Computed values

Crystal & Space group & System & Method & Remark & Result & experiment \\
\hline
Ti4CN & I-4m2 & (100) surface, 6.2 Å film & GGA-PBEsol & - & work function 3.56 eV & - \\
Cs3TaO8 & #121 & F replacing O (site 1 of 2), sublattice concentration 1/16 & GGA-PBEsol & - & theoretical widest gap near the Fermi level 2.155 eV; theoretical gap between filled and empty levels 0.312 eV & - \\
AlGa$_2$As$_3$(11$\bar{2}$0) surface & P3m1 & 4.1 Å thick film & GGA-PBE & - & electron affinity 3.64 eV & - \\
TaTiC$_2$(110) surface & P4/mmm & 8.8 Å thick film & optB88-vdW & doubtful: it includes the strain energy of another functional's geometry & surface energy 1.85 J/m² & - \\
AlBN$_2$ & - & thin (11$\bar{2}$0)-oriented layer, roughly 7 Å in thickness, corresponding to a {110} face of the cubic parent & LDA & - & electron affinity 3.21 eV & - \\
Sn2AsBr & #31 & two-dimensional (2D) nanosheet, 1L nanosheet & HSE06@PBE & - & ionization energy 5.32 eV & - \\
SnGeBi$_2$Te$_5$ & P1 & - & HSE06@PBE & - & theoretical band gap 0.38 eV & - \\
NaTlF$_2$(11$\bar{2}$0) surface & R$\bar{3}$m & 3.5 Å thick film & PET-MAD-S 1.6 (machine-learned potential) & - & surface energy 0.19 J/m² & - \\
MoWS$_2$Se$_2$ & Pm & - & optB86b-vdW & - & electron effective mass 0.62 electron masses & - \\
AgW$_2$(001) surface & Fmmm & 6.9 Å thick film & LDA & - & surface energy 4.12 J/m² & - \\
SnPb$_4$SeTe$_4$(11$\bar{2}$0) surface & R3m & 6.8 Å thick film & GGA-PBEsol & - & ionization energy 4.53 eV & - \\
fcc cobalt(111) surface & - & 6.1 Å thick film & GGA-PBE & - & work function 5.01 eV & Co (fcc, Fm-3m): work function 5 eV \\